DFT results

| Compound | Space group | System | Functional | Result |
|---|---|---|---|---|
| rutile tin dioxide | - | tin-site vanadium | HSE06 hybrid DFT | V–O nearest-neighbour bond length for charge +1 1.87 Å; off-center distance of the V dopant, charge state +1 0.01 Å; V–O nearest-neighbour bond length for charge 0 1.95 Å; off-center distance of the V dopant, charge state 0 0.00 Å; V–O nearest-neighbour bond length for charge -1 2.02 Å; off-center distance of the V dopant, charge state -1 0.00 Å |
| indium gallium zinc oxide | R3m | zinc-site vanadium | HSE06 hybrid DFT | V–O nearest-neighbour bond length for charge +3 1.72 Å; off-center distance of the V dopant, charge state +3 0.04 Å; V–O nearest-neighbour bond length for charge +2 1.77 Å; off-center distance of the V dopant, charge state +2 0.12 Å; V–O nearest-neighbour bond length for charge +1 1.91 Å; off-center distance of the V dopant, charge state +1 0.14 Å |
| anatase titanium dioxide | - | titanium-site vanadium | r2SCAN meta-GGA | V–O nearest-neighbour bond length for charge 0 1.91 Å; off-center distance of the V dopant, charge state 0 0.01 Å; V–O nearest-neighbour bond length for charge -1 1.92 Å; off-center distance of the V dopant, charge state -1 0.05 Å |